Relaxed structures from a DFT study of the reaction O-H* + Al2Me6 → O-Al2Me5* + CH4 (first ligand exchange) on hydroxylated α-Al2O3(0001), with 15.3 bridging OH per nm²

They can include metastable forms, forms that only their symmetry keeps from distorting, and reference structures, such as a clean host or a free molecule. Many lattices were held, and may come from another functional. Learned potentials proposed many of the starting structures, and made any amorphous part.

A slab (51 Al, 6 C, 39 H and 84 O atoms), relaxed in r2SCAN+rVV10 with the first 35 atoms held:
180
Lattice="12.5758 0 0 -6.2879 10.891 0 0 0 27.5" pbc="T T F"
Al 0.001 0 6
Al 8.085 1.556 6
Al 3.594 3.112 6
Al -0.897 4.668 6
Al 7.187 6.224 6
Al 2.696 7.78 6
Al -1.796 9.335 6
O 11.002 0.59 6.137
O 1.299 1.069 6.137
O 3.871 1.453 6.137
O 6.511 2.146 6.137
O 9.383 2.625 6.137
O -0.621 3.009 6.137
O 2.019 3.702 6.137
O 4.892 4.181 6.137
O 7.464 4.565 6.137
O -2.472 5.258 6.137
O 0.401 5.737 6.137
O 2.972 6.121 6.137
O 5.612 6.814 6.137
O -4.091 7.293 6.137
O -1.519 7.677 6.137
O 1.121 8.369 6.137
O 3.994 8.848 6.137
O 6.565 9.233 6.137
O -3.37 9.925 6.137
O -0.498 10.404 6.137
O 2.074 10.789 6.137
Al 5.391 1.038 7.002
Al 0.899 2.594 7.002
Al 8.984 4.149 7.002
Al 4.492 5.705 7.002
Al 0.001 7.261 7.002
Al -4.491 8.817 7.002
Al 3.594 10.373 7.002
Al 2.695 0.519 7.279
Al 10.78 2.075 7.279
Al 6.289 3.631 7.279
Al 1.797 5.187 7.279
Al -2.694 6.743 7.279
Al 5.391 8.299 7.279
Al 0.899 9.855 7.279
O 4.276 0.067 8.279
O 6.788 0.559 8.277
O 9.599 0.932 8.278
O -0.215 1.622 8.28
O 2.296 2.115 8.277
O 5.107 2.488 8.277
O 7.869 3.178 8.279
O 10.381 3.67 8.276
O 0.616 4.043 8.277
O 3.377 4.734 8.279
O 5.889 5.227 8.278
O 8.7 5.599 8.277
O -1.114 6.29 8.278
O 1.398 6.782 8.276
O 4.209 7.155 8.278
O 6.97 7.846 8.28
O -3.094 8.338 8.277
O -0.283 8.711 8.276
O 2.48 9.402 8.278
O 4.991 9.894 8.277
O -4.774 10.267 8.278
Al 3.594 3.11 9.147
Al -0.897 4.667 9.149
Al 2.695 7.779 9.147
Al 8.087 1.554 9.15
Al 7.188 6.222 9.151
Al -1.795 9.334 9.15
Al -6.287 10.89 9.151
Al 5.388 1.038 9.607
Al 0.895 2.594 9.608
Al 8.981 4.149 9.607
Al 4.489 5.707 9.606
Al -0.003 7.262 9.606
Al -4.494 8.818 9.609
Al 3.592 10.372 9.608
O 8.36 0.121 10.46
O 11.187 0.476 10.465
O 1.112 0.963 10.463
O 3.868 1.679 10.458
O 6.696 2.033 10.463
O 9.196 2.519 10.463
O -0.623 3.233 10.461
O 2.203 3.59 10.466
O 4.704 4.077 10.462
O 7.462 4.789 10.459
O -2.288 5.144 10.462
O 0.21 5.629 10.457
O 2.97 6.344 10.459
O 5.795 6.699 10.47
O 8.297 7.187 10.463
O -1.522 7.901 10.458
O 1.307 8.261 10.455
O 3.808 8.742 10.464
O 6.564 9.456 10.463
O -3.187 9.813 10.465
O -0.686 10.299 10.462
Al 2.696 0.518 11.386
Al 10.78 2.072 11.385
Al 6.291 3.629 11.379
Al 1.79 5.186 11.381
Al -2.693 6.741 11.381
Al 5.391 8.295 11.389
Al 0.898 9.852 11.383
Al 12.554 0.019 11.719
Al 8.063 1.574 11.718
Al 3.575 3.131 11.711
Al -0.923 4.686 11.716
Al 7.167 6.243 11.721
Al 2.672 7.8 11.711
Al -1.82 9.356 11.719
O 6.937 0.442 12.603
H 4.824 0.601 12.644
O 9.605 1.098 12.563
O -0.424 1.542 12.622
O 2.452 2.004 12.602
H 0.329 2.158 12.64
O 5.115 2.658 12.559
O 7.661 3.096 12.624
O -2.043 3.553 12.608
H 8.419 3.708 12.645
O 0.619 4.215 12.57
O 3.172 4.66 12.62
O 6.048 5.106 12.609
H 3.912 5.297 12.61
O 8.711 5.765 12.559
O -1.32 6.21 12.62
O 1.53 6.672 12.57
H -0.565 6.827 12.63
O 4.208 7.319 12.571
O 6.761 7.761 12.63
O -2.943 8.221 12.603
O -0.278 8.88 12.561
O 2.27 9.317 12.623
O 5.143 9.775 12.608
H 3.022 9.935 12.647
O -4.769 10.442 12.57
O -2.221 10.879 12.623
H 7.515 8.377 12.654
H 7.327 0.156 13.434
H 2.836 1.716 13.435
H -1.64 3.266 13.432
H 6.462 4.796 13.42
H -2.547 7.938 13.432
H 5.542 9.497 13.437
H 9.774 1.354 13.47
H 5.29 2.92 13.464
H 0.765 4.503 13.473
H 8.896 6.021 13.463
H 1.827 6.444 13.455
H 4.354 7.609 13.473
H -0.103 9.121 13.471
H -4.612 10.717 13.475
H 3.823 4.465 14.626
H 1.31 2.554 14.895
H 0.615 5.93 15.143
H 5.114 5.278 15.36
H 2.102 6.842 15.431
H 4.939 3.523 15.608
C 4.395 4.474 15.575
C 1.451 6.06 15.842
C 1.701 2.627 15.917
H 2.455 1.838 16.034
Al 2.418 4.405 16.301
H 0.875 2.371 16.59
H 1.007 6.501 16.744
H 5.5 7.428 17.183
H 3.746 7.527 17.303
Al 4.547 5.077 17.596
C 4.63 7.029 17.718
H 6.885 4.056 17.832
H 5.675 2.867 18.303
C 5.932 3.931 18.359
C 2.716 4.379 18.42
H 1.637 4.59 18.419
H 2.838 3.339 18.734
H 4.726 7.369 18.756
H 3.05 5.006 19.261
H 6.126 4.16 19.413

A slab (51 Al, 6 C, 39 H and 84 O atoms), relaxed in r2SCAN+rVV10 with the first 35 atoms held:
180
Lattice="12.5758 0 0 -6.2879 10.891 0 0 0 27.5" pbc="T T F"
Al 0.001 0 6
Al 8.085 1.556 6
Al 3.594 3.112 6
Al -0.897 4.668 6
Al 7.187 6.224 6
Al 2.696 7.78 6
Al -1.796 9.335 6
O 11.002 0.59 6.137
O 1.299 1.069 6.137
O 3.871 1.453 6.137
O 6.511 2.146 6.137
O 9.383 2.625 6.137
O -0.621 3.009 6.137
O 2.019 3.702 6.137
O 4.892 4.181 6.137
O 7.464 4.565 6.137
O -2.472 5.258 6.137
O 0.401 5.737 6.137
O 2.972 6.121 6.137
O 5.612 6.814 6.137
O -4.091 7.293 6.137
O -1.519 7.677 6.137
O 1.121 8.369 6.137
O 3.994 8.848 6.137
O 6.565 9.233 6.137
O -3.37 9.925 6.137
O -0.498 10.404 6.137
O 2.074 10.789 6.137
Al 5.391 1.038 7.002
Al 0.899 2.594 7.002
Al 8.984 4.149 7.002
Al 4.492 5.705 7.002
Al 0.001 7.261 7.002
Al -4.491 8.817 7.002
Al 3.594 10.373 7.002
Al 2.695 0.519 7.279
Al 10.78 2.075 7.279
Al 6.289 3.631 7.279
Al 1.797 5.187 7.279
Al -2.694 6.742 7.279
Al 5.39 8.299 7.279
Al 0.899 9.855 7.279
O 4.276 0.067 8.279
O 6.788 0.559 8.277
O 9.598 0.932 8.278
O -0.215 1.622 8.279
O 2.296 2.115 8.276
O 5.108 2.488 8.278
O 7.869 3.178 8.279
O 10.381 3.671 8.277
O 0.616 4.043 8.277
O 3.377 4.734 8.279
O 5.889 5.227 8.277
O 8.7 5.599 8.278
O -1.114 6.29 8.279
O 1.398 6.782 8.277
O 4.209 7.155 8.277
O 6.97 7.846 8.28
O -3.094 8.338 8.277
O -0.282 8.711 8.277
O 2.479 9.402 8.279
O 4.991 9.894 8.276
O -4.774 10.267 8.277
Al 3.595 3.11 9.149
Al -0.897 4.666 9.149
Al 2.696 7.779 9.149
Al -1.795 9.334 9.15
Al -6.287 10.889 9.15
Al 8.086 1.555 9.15
Al 7.188 6.222 9.151
Al 5.388 1.037 9.607
Al 0.895 2.593 9.606
Al 8.981 4.15 9.607
Al 4.49 5.706 9.606
Al -0.003 7.262 9.607
Al -4.494 8.818 9.608
Al 3.591 10.374 9.608
O 8.36 0.121 10.461
O 11.187 0.478 10.463
O 1.112 0.964 10.463
O 3.869 1.678 10.46
O 6.695 2.033 10.464
O 9.196 2.52 10.463
O -0.622 3.233 10.46
O 2.204 3.588 10.462
O 4.705 4.075 10.462
O 7.461 4.789 10.46
O -2.288 5.145 10.465
O 0.212 5.63 10.459
O 2.972 6.346 10.459
O 5.795 6.7 10.467
O 8.297 7.187 10.463
O -1.521 7.901 10.461
O 1.305 8.257 10.465
O 3.806 8.743 10.462
O 6.563 9.456 10.459
O -3.186 9.813 10.464
O -0.686 10.299 10.462
Al 2.696 0.517 11.383
Al 10.782 2.072 11.383
Al 6.29 3.629 11.382
Al 1.797 5.184 11.374
Al -2.694 6.74 11.385
Al 5.391 8.296 11.386
Al 0.897 9.852 11.386
Al 12.555 0.018 11.718
Al 8.063 1.575 11.718
Al 3.572 3.131 11.716
Al -0.92 4.687 11.717
Al 7.164 6.244 11.719
Al 2.674 7.8 11.715
Al -1.82 9.355 11.718
O 6.939 0.443 12.606
H 4.825 0.599 12.642
O 9.605 1.099 12.564
O -0.423 1.54 12.624
O 2.45 2 12.608
H 0.333 2.154 12.644
O 5.113 2.655 12.561
O 7.661 3.097 12.624
O -2.042 3.553 12.606
H 8.415 3.713 12.645
O 0.625 4.21 12.559
O 3.173 4.659 12.616
O 6.041 5.108 12.607
H 3.93 5.273 12.623
O 8.706 5.766 12.563
O -1.321 6.207 12.623
O 1.541 6.666 12.594
H -0.569 6.826 12.644
O 4.208 7.327 12.576
O 6.76 7.763 12.622
O -2.941 8.22 12.607
H 7.512 8.382 12.648
O -0.28 8.884 12.566
O 2.272 9.321 12.624
O 5.142 9.778 12.598
H 3.025 9.94 12.636
O -4.766 10.434 12.561
O -2.22 10.878 12.623
H 7.336 0.15 13.432
H 2.858 1.699 13.425
H -1.639 3.264 13.43
H 6.449 4.82 13.429
H 1.925 6.363 13.421
H -2.538 7.937 13.433
H 5.509 9.506 13.445
H 9.771 1.367 13.469
H 5.291 2.913 13.466
H 0.796 4.466 13.466
H 8.874 6.032 13.468
H 4.37 7.654 13.464
H -0.132 9.152 13.476
H -4.603 10.682 13.471
H 0.791 7.799 14.85
H 3.294 5.836 14.948
H 4.001 9.233 14.965
H 5.144 7.933 15.374
H 1.907 5.138 15.804
C 4.326 8.554 15.765
C 2.939 5.482 15.928
C 0.954 8.024 15.911
H 3.548 4.569 16.019
H 0.779 9.1 16.039
Al 2.777 7.543 16.424
H 0.18 7.498 16.481
H 4.775 9.183 16.544
H 5.926 6.379 17.57
H 5.855 4.625 17.717
Al 3.491 5.61 17.972
C 5.441 5.56 18.114
H 2.892 8.611 18.378
C 2.779 7.531 18.553
H 2.551 3.317 18.651
H 1.261 4.517 18.661
C 2.318 4.358 18.902
H 1.767 7.383 18.939
H 5.775 5.628 19.156
H 3.475 7.382 19.392
H 2.412 4.444 19.991

A slab (51 Al, 6 C, 39 H and 84 O atoms), relaxed in r2SCAN+rVV10 with the first 35 atoms held:
180
Lattice="12.5758 0 0 -6.2879 10.891 0 0 0 27.5" pbc="T T F"
Al 0.001 0 6
Al 8.085 1.556 6
Al 3.594 3.112 6
Al -0.897 4.668 6
Al 7.187 6.224 6
Al 2.696 7.78 6
Al -1.796 9.335 6
O 11.002 0.59 6.137
O 1.299 1.069 6.137
O 3.871 1.453 6.137
O 6.511 2.146 6.137
O 9.383 2.625 6.137
O -0.621 3.009 6.137
O 2.019 3.702 6.137
O 4.892 4.181 6.137
O 7.464 4.565 6.137
O -2.472 5.258 6.137
O 0.401 5.737 6.137
O 2.972 6.121 6.137
O 5.612 6.814 6.137
O -4.091 7.293 6.137
O -1.519 7.677 6.137
O 1.121 8.369 6.137
O 3.994 8.848 6.137
O 6.565 9.233 6.137
O -3.37 9.925 6.137
O -0.498 10.404 6.137
O 2.074 10.788 6.137
Al 5.39 1.038 7.002
Al 0.899 2.594 7.002
Al 8.984 4.149 7.002
Al 4.492 5.705 7.002
Al 0.001 7.261 7.002
Al -4.49 8.817 7.002
Al 3.594 10.373 7.002
Al 2.695 0.519 7.279
Al 10.78 2.075 7.279
Al 6.289 3.631 7.279
Al 1.797 5.187 7.279
Al -2.694 6.742 7.28
Al 5.391 8.299 7.279
Al 0.899 9.855 7.279
O 4.276 0.067 8.278
O 6.788 0.559 8.277
O 9.598 0.932 8.278
O -0.216 1.622 8.28
O 2.296 2.115 8.277
O 5.107 2.488 8.278
O 7.869 3.178 8.28
O 10.381 3.671 8.278
O 0.616 4.044 8.278
O 3.378 4.734 8.279
O 5.889 5.226 8.276
O 8.7 5.599 8.278
O -1.114 6.29 8.28
O 1.397 6.783 8.278
O 4.209 7.155 8.277
O 6.971 7.846 8.279
O -3.093 8.338 8.276
O -0.282 8.711 8.277
O 2.479 9.402 8.28
O 4.991 9.894 8.277
O -4.774 10.267 8.277
Al 8.086 1.555 9.15
Al 3.594 3.111 9.15
Al 2.696 7.778 9.149
Al -1.795 9.334 9.147
Al -0.897 4.666 9.152
Al 7.188 6.222 9.15
Al -6.286 10.889 9.151
Al 5.387 1.04 9.606
Al 0.896 2.594 9.608
Al 8.981 4.15 9.608
Al 4.489 5.706 9.607
Al -0.002 7.261 9.608
Al -4.494 8.817 9.607
Al 3.591 10.373 9.608
O 8.36 0.12 10.463
O 11.186 0.477 10.465
O 1.111 0.964 10.462
O 3.869 1.678 10.46
O 6.696 2.032 10.465
O 9.197 2.519 10.464
O -0.622 3.234 10.462
O 2.204 3.59 10.463
O 4.706 4.075 10.462
O 7.462 4.788 10.46
O -2.287 5.144 10.467
O 0.212 5.631 10.463
O 2.968 6.345 10.456
O 5.798 6.7 10.462
O 8.298 7.187 10.462
O -1.521 7.901 10.459
O 1.304 8.258 10.468
O 3.805 8.743 10.463
O 6.563 9.456 10.459
O -3.187 9.814 10.462
O -0.686 10.301 10.459
Al 2.695 0.519 11.384
Al 10.783 2.073 11.385
Al 6.29 3.629 11.383
Al 1.796 5.186 11.383
Al -2.694 6.74 11.383
Al 5.392 8.295 11.385
Al 0.895 9.852 11.382
Al 12.554 0.018 11.719
Al 8.065 1.576 11.717
Al 3.571 3.134 11.716
Al -0.918 4.688 11.722
Al 7.165 6.242 11.717
Al 2.678 7.795 11.714
Al -1.824 9.356 11.71
O 6.943 0.441 12.608
H 4.819 0.605 12.641
O 9.604 1.098 12.567
O -0.423 1.54 12.624
O 2.447 2.001 12.604
H 0.332 2.155 12.646
O 5.112 2.655 12.564
O 7.662 3.096 12.625
O -2.042 3.553 12.608
H 8.416 3.712 12.647
O 0.624 4.217 12.566
O 3.172 4.657 12.618
O 6.043 5.108 12.607
H 3.923 5.277 12.638
O 8.707 5.766 12.562
O -1.321 6.212 12.626
O 1.547 6.673 12.599
H -0.564 6.825 12.645
O 4.217 7.319 12.556
O 6.763 7.762 12.621
O -2.944 8.222 12.602
H 7.517 8.379 12.646
O -0.286 8.89 12.567
O 2.278 9.319 12.63
O 5.144 9.775 12.603
H 3.034 9.935 12.637
O -4.767 10.435 12.562
O -2.22 10.877 12.623
H 7.357 0.157 13.428
H 2.842 1.715 13.432
H -1.638 3.267 13.433
H 6.449 4.819 13.429
H 1.915 6.365 13.433
H -2.54 7.933 13.426
H 5.53 9.483 13.435
H 9.772 1.371 13.47
H 5.277 2.926 13.467
H 0.801 4.461 13.477
H 8.873 6.031 13.468
H 4.391 7.566 13.466
H -0.181 9.217 13.462
H -4.604 10.69 13.47
H 1.421 8.892 14.713
H 4.029 9.065 14.913
H 2.43 5.315 15.08
H 0.765 5.895 15.294
H 4.885 7.612 15.471
H -0.066 8.428 15.568
C 0.875 8.978 15.673
H 0.631 10.052 15.682
C 1.756 5.847 15.764
C 4.147 8.374 15.756
Al 2.401 7.635 16.266
H 1.649 5.207 16.648
H 4.603 8.952 16.568
H 9.466 0.053 17.354
H 7.985 0.974 17.581
Al 1.169 9.36 17.741
C 8.535 0.091 17.929
H -1.288 9.924 18.241
H 3.221 7.122 18.277
C 2.268 7.66 18.395
H -1.041 8.186 18.37
C -0.582 9.158 18.581
H 1.538 6.929 18.751
H 8.812 0.292 18.97
H 2.509 8.321 19.241
H -0.523 9.253 19.672

A slab (51 Al, 5 C, 35 H and 84 O atoms), relaxed in r2SCAN+rVV10 with the first 35 atoms held:
175
Lattice="12.5758 0 0 -6.2879 10.891 0 0 0 27.5" pbc="T T F"
Al 0.001 0 6
Al 8.085 1.556 6
Al 3.594 3.112 6
Al -0.897 4.668 6
Al 7.187 6.224 6
Al 2.696 7.78 6
Al -1.796 9.335 6
O 11.002 0.59 6.137
O 1.299 1.069 6.137
O 3.871 1.453 6.137
O 6.511 2.146 6.137
O 9.383 2.625 6.137
O -0.621 3.009 6.137
O 2.019 3.702 6.137
O 4.892 4.181 6.137
O 7.464 4.565 6.137
O -2.472 5.258 6.137
O 0.401 5.737 6.137
O 2.972 6.121 6.137
O 5.612 6.814 6.137
O -4.091 7.293 6.137
O -1.519 7.677 6.137
O 1.121 8.369 6.137
O 3.994 8.848 6.137
O 6.565 9.233 6.137
O -3.37 9.925 6.137
O -0.498 10.404 6.137
O 2.074 10.789 6.137
Al 5.391 1.038 7.002
Al 0.899 2.594 7.002
Al 8.984 4.149 7.002
Al 4.492 5.705 7.002
Al 0.001 7.261 7.002
Al -4.491 8.817 7.002
Al 3.594 10.373 7.002
Al 2.695 0.518 7.279
Al 10.78 2.074 7.279
Al 6.291 3.63 7.277
Al 1.797 5.188 7.281
Al -2.695 6.742 7.277
Al 5.39 8.299 7.281
Al 0.9 9.855 7.278
O 4.277 0.067 8.275
O 6.789 0.558 8.272
O 9.601 0.929 8.275
O -0.213 1.626 8.278
O 2.296 2.125 8.286
O 5.11 2.49 8.277
O 7.871 3.175 8.276
O 10.381 3.669 8.271
O 0.621 4.046 8.286
O 3.376 4.735 8.286
O 5.885 5.223 8.277
O 8.698 5.599 8.272
O -1.113 6.289 8.274
O 1.402 6.78 8.283
O 4.201 7.148 8.288
O 6.969 7.846 8.276
O -3.095 8.338 8.272
O -0.281 8.709 8.274
O 2.479 9.4 8.278
O 4.992 9.893 8.277
O -4.774 10.27 8.275
Al 8.091 1.55 9.15
Al 3.602 3.113 9.144
Al -0.902 4.665 9.142
Al 7.186 6.22 9.146
Al -1.797 9.333 9.145
Al 0.003 0.005 9.151
Al 2.692 7.785 9.164
Al 5.395 1.031 9.603
Al 0.905 2.605 9.62
Al 8.978 4.143 9.604
Al 4.486 5.706 9.61
Al -0.006 7.265 9.6
Al -4.495 8.819 9.604
Al 3.596 10.366 9.61
O 3.866 1.673 10.442
O -1.529 7.899 10.446
O 8.364 0.115 10.456
O 11.189 0.477 10.463
O 1.115 0.968 10.461
O 6.704 2.027 10.451
O 9.201 2.514 10.46
O -0.624 3.235 10.456
O 2.217 3.62 10.515
O 4.699 4.076 10.478
O 7.461 4.786 10.451
O -2.293 5.141 10.45
O 0.201 5.638 10.458
O 2.969 6.311 10.513
O 5.799 6.701 10.454
O 8.294 7.185 10.453
O 1.31 8.24 10.464
O 3.805 8.727 10.458
O 6.566 9.46 10.457
O -3.186 9.812 10.456
O -0.68 10.292 10.452
Al 2.698 0.506 11.385
Al 10.781 2.071 11.389
Al 6.309 3.618 11.378
Al 1.739 5.221 11.414
Al -2.706 6.738 11.369
Al 5.394 8.299 11.376
Al 0.91 9.841 11.379
Al 12.557 0.023 11.72
Al 8.067 1.564 11.72
Al 3.605 3.087 11.695
Al -0.93 4.682 11.703
Al 7.164 6.24 11.713
Al -1.814 9.351 11.708
Al 2.668 7.758 11.754
O 5.144 2.616 12.527
H -0.614 6.888 12.527
O 4.248 7.316 12.548
O -0.27 8.86 12.535
O 6.94 0.426 12.592
H 4.82 0.597 12.644
O 9.61 1.098 12.561
O -0.421 1.547 12.618
O 2.456 2.002 12.574
H 0.331 2.166 12.637
O 7.665 3.09 12.612
O -2.044 3.562 12.603
O 0.627 4.219 12.557
O 6.027 5.106 12.567
H 4.068 5.249 12.604
O 8.704 5.763 12.551
O -1.324 6.223 12.582
O 6.768 7.763 12.616
O -2.948 8.222 12.587
H 7.529 8.371 12.642
O 2.286 9.308 12.605
O 5.143 9.779 12.598
H 3.045 9.917 12.628
O -4.766 10.441 12.563
O -2.218 10.868 12.61
H 8.416 3.707 12.651
O 1.618 6.62 12.705
O 3.344 4.604 12.813
H 7.285 0.153 13.447
H 5.338 2.819 13.446
H 6.307 4.835 13.446
H -2.584 7.95 13.434
H 5.526 9.498 13.434
H 9.776 1.335 13.475
H 2.737 1.751 13.458
H -1.677 3.301 13.452
H 0.645 4.504 13.481
H 8.871 5.993 13.466
H 4.419 7.563 13.457
H -0.107 9.083 13.456
H -4.59 10.674 13.476
Al 1.273 6.716 14.426
Al 3.436 4.448 14.679
H 1.351 2.771 14.859
H 1.396 9.3 15.006
H -0.042 4.354 15.131
H 5.702 3.046 15.231
H -0.926 5.867 15.233
H 4.382 6.482 15.228
H 6.043 4.774 15.313
C 0.072 5.421 15.331
H 2.984 7.424 15.278
C 0.823 8.426 15.336
H -0.246 8.682 15.3
C 2.259 3.039 15.403
C 5.245 4.027 15.42
C 3.304 6.379 15.418
H 2.859 2.121 15.514
H 1.952 3.302 16.423
H 0.341 5.482 16.395
H 1.031 8.303 16.408
H 5.038 4.007 16.502
H 3.203 6.223 16.499

A slab (51 Al, 5 C, 35 H and 84 O atoms), relaxed in r2SCAN+rVV10 with the first 35 atoms held:
175
Lattice="12.5758 0 0 -6.2879 10.891 0 0 0 27.5" pbc="T T F"
Al 0.001 0 6
Al 8.085 1.556 6
Al 3.594 3.112 6
Al -0.897 4.668 6
Al 7.187 6.224 6
Al 2.696 7.78 6
Al -1.796 9.335 6
O 11.002 0.59 6.137
O 1.299 1.069 6.137
O 3.871 1.453 6.137
O 6.511 2.146 6.137
O 9.383 2.625 6.137
O -0.621 3.009 6.137
O 2.019 3.702 6.137
O 4.892 4.181 6.137
O 7.464 4.565 6.137
O -2.472 5.258 6.137
O 0.401 5.737 6.137
O 2.972 6.121 6.137
O 5.612 6.814 6.137
O -4.091 7.293 6.137
O -1.519 7.677 6.137
O 1.121 8.369 6.137
O 3.994 8.848 6.137
O 6.565 9.233 6.137
O -3.37 9.925 6.137
O -0.498 10.404 6.137
O 2.074 10.789 6.137
Al 5.391 1.038 7.002
Al 0.899 2.594 7.002
Al 8.984 4.149 7.002
Al 4.492 5.705 7.002
Al 0.001 7.261 7.002
Al -4.491 8.817 7.002
Al 3.594 10.373 7.002
Al 2.697 0.52 7.276
Al 10.779 2.076 7.279
Al 6.288 3.629 7.279
Al 1.796 5.186 7.283
Al -2.692 6.741 7.276
Al 5.388 8.3 7.279
Al 0.9 9.854 7.281
O 4.279 0.063 8.275
O 6.79 0.559 8.275
O 9.597 0.933 8.275
O -0.214 1.626 8.271
O 2.297 2.117 8.275
O 5.105 2.489 8.278
O 7.865 3.181 8.282
O 10.376 3.671 8.273
O 0.616 4.045 8.277
O 3.376 4.738 8.287
O 5.884 5.229 8.28
O 8.696 5.599 8.272
O -1.11 6.287 8.276
O 1.407 6.777 8.287
O 4.201 7.151 8.291
O 6.966 7.846 8.276
O -3.092 8.338 8.27
O -0.275 8.707 8.274
O 2.485 9.4 8.288
O 4.989 9.892 8.279
O -4.771 10.27 8.268
Al 0.004 0.012 9.139
Al -0.898 4.664 9.149
Al 7.185 6.224 9.133
Al -1.785 9.329 9.145
Al 8.087 1.553 9.154
Al 3.588 3.109 9.152
Al 2.693 7.78 9.171
Al 5.39 1.031 9.605
Al 0.897 2.606 9.615
Al 8.975 4.15 9.605
Al 4.476 5.699 9.61
Al 0.007 7.249 9.613
Al -4.48 8.826 9.59
Al 3.593 10.373 9.613
O 11.188 0.493 10.447
O -0.638 3.233 10.446
O 8.297 7.186 10.438
O -1.521 7.896 10.443
O 6.579 9.483 10.425
O 8.364 0.121 10.462
O 1.116 0.969 10.457
O 3.866 1.662 10.454
O 6.692 2.032 10.46
O 9.184 2.524 10.464
O 2.204 3.589 10.475
O 4.696 4.07 10.468
O 7.443 4.802 10.459
O -2.296 5.147 10.451
O 0.221 5.63 10.476
O 2.991 6.324 10.542
O 5.769 6.721 10.478
O 1.321 8.24 10.465
O 3.814 8.716 10.487
O -3.178 9.806 10.453
O -0.675 10.29 10.453
Al 5.434 8.371 11.331
Al 2.698 0.489 11.383
Al 10.769 2.082 11.388
Al 6.274 3.629 11.371
Al -2.695 6.741 11.371
Al 0.916 9.842 11.383
Al 1.79 5.181 11.484
Al -0.015 0.055 11.709
Al 8.051 1.586 11.729
Al 3.552 3.074 11.71
Al -0.924 4.686 11.706
Al 7.184 6.268 11.684
Al -1.802 9.343 11.71
Al 2.658 7.745 11.764
O 5.117 2.661 12.547
O 0.598 4.185 12.548
O 6.766 7.802 12.547
O -0.256 8.863 12.53
O 5.114 9.802 12.511
O -4.779 10.409 12.547
O 6.938 0.433 12.598
H 4.833 0.572 12.642
O 9.593 1.118 12.566
O -0.436 1.553 12.619
O 2.433 1.944 12.592
O 7.626 3.128 12.61
O -2.063 3.571 12.593
O 5.956 5.19 12.567
O 8.688 5.771 12.554
O -1.33 6.222 12.588
H 4.726 6.474 12.569
H -0.601 6.867 12.562
O -2.943 8.219 12.584
H 7.499 8.44 12.621
O 2.31 9.306 12.6
H 3.063 9.924 12.595
O -2.214 10.855 12.614
H 0.3 2.191 12.656
H 8.383 3.739 12.652
O 3.125 4.519 12.696
O 1.627 6.639 12.737
O 4.263 7.317 12.796
H 3.932 5.011 12.852
H 2.794 1.692 13.446
H -1.697 3.316 13.445
H -2.58 7.946 13.432
H 5.268 9.611 13.442
H 7.277 0.156 13.454
H 9.778 1.337 13.48
H 5.327 2.807 13.47
H 0.715 4.413 13.478
H 6.264 4.999 13.461
H 8.855 6.001 13.47
H -0.081 9.027 13.461
H -4.611 10.641 13.462
Al 1.364 6.675 14.481
Al 4.498 7.411 14.669
H -0.745 5.132 14.849
H 7.04 6.738 14.767
H 3.569 9.869 14.912
H 1.263 9.276 14.955
H 0.682 4.192 15.341
C 0.26 5.205 15.278
C 6.129 6.471 15.307
C 0.781 8.37 15.337
H -0.31 8.514 15.307
H 3.367 5.113 15.44
H 6.061 5.374 15.364
C 4.344 9.25 15.373
H 5.278 9.829 15.38
C 3.161 6.164 15.67
H 0.116 5.511 16.324
H 2.253 6.17 16.285
H 6.283 6.787 16.35
H 1.023 8.328 16.407
H 4.069 9.145 16.431
H 3.876 6.434 16.462
